First-principles data

compound, system, theory, remark, hafnium 4f7/2 core-electron binding energy shift (ΔCEBE) from the same level in the substrate [eV]
fluorinated m-HfO2(001) with 7.6 bridging F/nm², "surface Hf atom (bonded to 4 O and 2 F, and to N of the adsorbate; 1.0 Å below the adsorbate-free surface's top heavy atom) beside intact adsorbed N2H4, coverage 0.95 × 10¹⁴ cm⁻²", PBEsol ΔSCF on r2SCAN+rVV10 geometries, "its lab check passed, but had no case like this; one of several forms of this termination; the surface is metastable, as it has a lower form; less sure for a transition metal in a compound", 0.12